Task: estimate the r2SCAN+rVV10 result for monoclinic (P21/c) Hf0.5Zr0.5O2 with Ga on 12.5% of the cation sites and compensating vacancies on 3.12% of the O sites (clamped to the polar phase's (001) plane at 0% biaxial strain, in its own lowest orientation, one quasi-random Hf14Zr14Ga4O62 cell).
Answer: average effective coordination number of O 3.3 and mean bond length around O 2.104 Å